DFT results

With rev-vdW-DF2, we obtain for a parallel GaS bilayer along the AbbA BccB → AbbA CaaC sliding path (compressed along the stacking direction at 2 GPa, stacking written bottom first, anions in caps) (remark: not checked against measurements; this method probably binds layers somewhat too strongly) a sliding barrier of 28.63 meV per unit cell and a sliding barrier per area of 2.550 meV/Å².